## aqueous HF + Si(NH₂)₃(N(SiH₃)₂) reaction that gives SiF(NH₂)₃ + SiH₃(NHSiH₃), undissociated molecules at 1 mol/L in pure water, no explicit solvent
PBE0-D3(BJ)/SMD//B3LYP-D4 results
remark: checked against only a few measurements; the continuum hydrates HF too weakly
change in Gibbs energy on reaction at 25 °C: -80.4 kJ mol⁻¹